Computed values

1. Tl2Ti2O7 [C2/m]: SevenNet-0 (machine-learned potential) bulk modulus 91 GPa
2. GaIn3As2BiSb [No. 8]: PET-OMat-S (machine-learned potential) bulk modulus 41 GPa
3. InAl3Se4 [P63mc]: PET-MAD-S 1.6+D3(BJ) (machine-learned potential) bulk modulus 31 GPa
4. Zn8Se3Te5 [P3m1]: DFT (PBEsol) bulk modulus 54 GPa
5. Pd2PtSn [No. 123]: rVV10 bulk modulus 157 GPa
6. Ba4MgAl [No. 123]: HISS bulk modulus 13 GPa
7. TiMnPt2 [No. 139]: DFT (PBEsol) bulk modulus 209 GPa
8. PdCuSbO [No. 129]: MACE-MPA-0 (machine-learned potential) bulk modulus 60 GPa
9. Ga5P2AsBi2 [No. 5]: DFT (PBEsol) bulk modulus 60 GPa
10. Ti3Cu4Si2 [P-62m]: DFT (PBEsol) bulk modulus 163 GPa
11. Al2S2Se [No. 9]: PET-OMat-S (machine-learned potential) bulk modulus 27 GPa
12. MgSi2O5 [No. 63]: DFT (PBEsol) (remark: doubtful: two programs disagree under PBEsol) bulk modulus 173 GPa
13. Sr2SbBr [No. 141]: PET-OMAD-S (machine-learned potential) bulk modulus 28 GPa
14. La2OTe2 [No. 72]: MACE-MPA-0 (machine-learned potential) bulk modulus 56 GPa
15. MgSiPAs [No. 24]: MACE-MPA-0+D3(BJ) (machine-learned potential) bulk modulus 78 GPa
16. Ge9Si [No. 82]: DFT (PBEsol) bulk modulus 70 GPa
17. BiSb3Si2O10 [No. 1]: MACE-MPA-0+D3(BJ) (machine-learned potential) bulk modulus 71 GPa
18. Ba3Sc2WO9 [No. 164]: DFT (PBEsol) bulk modulus 144 GPa
19. Hf2NbBi [No. 123]: AM05 bulk modulus 126 GPa
20. MgAu2Al [No. 8]: PET-OMAD-S (machine-learned potential) bulk modulus 102 GPa
21. Hf2ZrTiN4 [No. 187]: DFT (PBEsol) bulk modulus 274 GPa
22. TiSn2S5Se [No. 156]: MACE-MPA-0+D3(BJ) (machine-learned potential) bulk modulus 37 GPa
23. HfNbSnC [P-3m1]: DFT (PBEsol) bulk modulus 163 GPa
24. Mo2Co3Ag [P-6m2]: DFT (PBEsol) bulk modulus 213 GPa